BaSrZrSnO6 (space group #216) by HSE06 hybrid DFT → computed band gap 6.01 eV
ZnInGaSe4 (space group #82) by HSE06 hybrid DFT → computed least direct gap 2.17 eV, computed band gap with spin-orbit coupling 2.03 eV
columbite-type MgV2O6, Fe(i) center by r2SCAN meta-GGA → binding energy of one added Fe atom 0.08 eV, volume that one added Fe atom takes up 10.3 Å³, change of the cell's net moment with one Fe atom added 4 μB
Zn3Ni36RhO40 (space group #2) by r²SCANh → volume 9.1 Å³/atom